Simulation summary

crystal & symmetry & functional & volume [Å³/atom] \\
\hline
Y3NiAl2 & Pnma & r²SCAN & 23.7 \\
La4S3 & R-3m & r²SCAN+rVV10 & 28.4 \\
VCa2F8 & C2/m & r²SCAN+U & 13.1 \\
Au2MgSr & Pnma & r²SCAN & 24.6 \\
C12H16Cd5Cl2N28O2 & P-1 & r²SCAN+rVV10 & 11.9 \\
Cr4GeSiC2 & P-6m2 & r²SCAN & 11.3 \\
TlMnInI4 & P21/m & r²SCAN+U+rVV10 & 39.5 \\
Ga3ZnMg & P2_1/m & r²SCAN & 17.8 \\